Cu3ZrMg in Cmcm, #63 was studied in DFT-r2SCAN, where its interband ε2 (0.5 eV) equals 99, its interband ε2 (0.75 eV) equals 69, its interband ε2 (1 eV) equals 57, its interband ε2 (1.25 eV) equals 40, its interband ε2 (1.5 eV) equals 31 and its interband ε2 (2 eV) equals 19.
Mn5V4Si in P4/mmm, #123 was studied in DFT-r2SCAN, where its interband ε2 (3 eV) equals 22 and its interband ε2 (5 eV) equals 10.